DFT results

rutile SnO2 in #136, Cu_Sn center, in its lowest form at each charge / HSE06 (remark: the supercell may bias an open shell's anisotropy; not checked against measurements) / change in formation energy at a hydrostatic volume change of -1.5% (charge -1, Fermi level at the valence band top): -90 meV / change in formation energy at a hydrostatic volume change of +1.5% (charge -1, Fermi level at the valence band top): 80 meV / change in formation energy at -2% biaxial strain in the (001) plane (charge -1, Fermi level at the valence band top): -118 meV / change in formation energy at +2% biaxial strain in the (001) plane (charge -1, Fermi level at the valence band top): 78 meV / change in formation energy at -1% strain under uniaxial stress along [100] (charge -1, Fermi level at the valence band top): -8 meV / change in formation energy at +1% strain under uniaxial stress along [100] (charge -1, Fermi level at the valence band top): 12 meV
rhombohedral Al2O3 in #167, corundum-type structure, in hydrostatic tension / r²SCAN / volume change (at 0.8% mean linear strain): 2.4 % / volume change (at 2% mean linear strain): 6.1 % / volume change (at 4% mean linear strain): 12.5 % / volume change (at 6% mean linear strain): 19.1 % / volume change (at 8% mean linear strain): 26.0 %
the reaction cyclo[C(CHC)CHCHCHCHCH]* + O* → cyclo[C(CC)CHCHCHCHCH]* + OH* on Ru(10-15) / harmonic transition-state theory on RPBE//rev-vdW-DF2 / log10 of the forward rate constant in s⁻¹ (200 °C, per site at unit coverages): -4.1 / log10 of the forward rate constant in s⁻¹ (300 °C, per site at unit coverages): -1.0 / log10 of the forward rate constant in s⁻¹ (400 °C, per site at unit coverages): 1.2 / log10 of the backward rate constant in s⁻¹ (300 °C, per site at unit coverages): 2.8
amorphous HfO2 with an unpassivated surface, ligand transfer O* + NbCl5 → O-NbCl4* + Cl*, which hands Cl to a top Hf atom (originally bonded to 5 O), 1.19 nm² cell / HSE06-D3(BJ)//r2SCAN+rVV10 (remark: not checked against measurements; one patch of a glass that a learned potential made) / adsorption energy before reaction (negative if bound): -3.65 eV / reaction energy (from the separated reactants to the product): -3.62 eV
dissociation of adsorbed CH2NH into adsorbed CHNH and an adsorbed H atom on Si-terminated MnP-type RhSi(011) (axes b < a < c) / harmonic transition-state theory on RPBE//rev-vdW-DF2 / log10 of the forward rate constant in s⁻¹ (200 °C): 6.3 / log10 of the forward rate constant in s⁻¹ (300 °C): 7.5 / log10 of the forward rate constant in s⁻¹ (400 °C): 8.4 / log10 of the backward rate constant in s⁻¹ (300 °C, per site at unit coverages): 7.4 / log10 of the reaction probability per collision from the gas (300 °C): -4.0
Br⁺ fragment ion production via e⁻ + CoCl2Br → CoCl2 + Br⁺ + 2e⁻ in the gas phase / PBE0-D3(BJ)//ωB97X-D3(BJ) (remark: not checked against measurements) / thermochemical threshold energy at 0 K: 13.17 eV
gaseous MnCl(CO)3, name: tricarbonylchloromanganese / ωB97M-V without VV10//ωB97X-D3(BJ) (remark: not checked against measurements) / mean static electronic polarizability: 13.1 Å³
unmodified TiN (100) surface, ordered monolayer of the thiol C11H24OS (R-SH → RS* + ½ H2, R = 11-hydroxyundecyl), 3.74 molecules per nm², 1 per cell / BEEF-vdW on rev-vdW-DF2 geometries (remark: not checked against measurements) / reaction energy per molecule (from the uncoated surface and the gas, negative if favourable): -1.40 eV / work function of the uncoated surface: 3.15 eV
splitting of surface-bound CHC into surface-bound C2 and H on the Co/Si-terminated (100) face of CoSi already carrying 13.7 adsorbed silicon atoms per square nanometer, 1.17 nm² cell / harmonic transition-state theory on rev-vdW-DF2 (remark: this method missed its lab check on clean surfaces' barriers) / log10 of the forward rate constant in s⁻¹ (200 °C): -5.2 / log10 of the forward rate constant in s⁻¹ (300 °C): -2.0 / log10 of the forward rate constant in s⁻¹ (400 °C): 0.3
cubic In2O3, Cu_In center, S6-symmetric In site, charge +2, no free-carrier scattering, 1e20 defects/cm³ / HSE06 (partly with r2SCAN force constants) + T-matrix and Boltzmann transport (remark: the same calculation in r2SCAN missed its lab check on dopants that give free carriers; the defect's scattering is probably a little low) / mean phonon-defect scattering rate (0.5 THz): 0.044 ns⁻¹ / mean phonon-defect scattering rate (1 THz): 0.57 ns⁻¹ / mean phonon-defect scattering rate (1.5 THz): 2.3 ns⁻¹ / mean phonon-defect scattering rate (2 THz): 6.1 ns⁻¹ / mean phonon-defect scattering rate (3 THz): 37 ns⁻¹ / mean phonon-defect scattering rate (4 THz): 65 ns⁻¹
polar orthorhombic ZrO2 (space group 29) with cation-site Zn at 3.12% and compensating O vacancies on 1.56% of the O sublattice, stress-free, one quasi-random Zr31ZnO63 cell, uniform polarization reversal with the polar and spacer layers swapping roles / r2SCAN+rVV10 (remark: this method missed its lab check; real films switch at far lower fields) / intrinsic coercive field from the path's steepest slope (forward): 8.6 MV/cm / intrinsic coercive field from the path's steepest slope (backward): 6.6 MV/cm
WOF4 on tetragonal WSi2(112) with Si termination / rev-vdW-DF2 (remark: this method missed its lab check on binding energies) / harmonic free energy of adsorption at 10 Pa (200 °C): 0.67 eV / harmonic free energy of adsorption at 10 Pa (300 °C): 0.92 eV / harmonic free energy of adsorption at 10 Pa (400 °C): 1.16 eV